Crystal, Symmetry, System, Functional, Remark, Energy of formation [eV]
Ho2ReC2, Pnma, "neutral C vacancy, site 4c at 0.32 0.25 0.05, C-rich", r²SCAN, -, 1.6
indium tellurate, P321, "neutral missing Te atom (VTe), Wyckoff 2d, x = 1/3, y = 2/3, z = 0.49, tellurium-rich growth", r²SCAN, -, 10.8
wurtzite-stannite Cu2HgGeS4, Pmn21, "neutral Cu vacancy, Cu-rich", r²SCAN, -, 0.5
Au2HfAl, Fm-3m, "neutral missing Al atom (VAl), in the aluminum-rich limit", r²SCAN, ends as Au on Al's site beside a vacancy of Au, 0.7